[transition-state theory on optB88-vdW//r2SCAN+rVV10 (no better than guessing on published processes)] bare Mo(110) versus 4H-SiC(0001), with one OH on each top Si atom, initial uptake of MoCl5 after the inhibitor aniline (100 Pa; a full layer wherever it stays), precursor at 10 Pa (remark: r2SCAN+rVV10 missed its lab check on sticking probabilities; first steps on ideal surfaces, not a film's selectivity; the limits are for a further step that takes 1 s or no time; this approach missed its lab check on selectivity; uptake on hydroxylated SiC may be too high): lower-bound log₁₀ uptake-rate ratio, Mo(110)/hydroxylated SiC, at 400 °C = 5.7, upper-bound estimate of the decadic logarithm of the uptake-rate ratio of Mo(110) to hydroxylated SiC at 400 °C = 7.1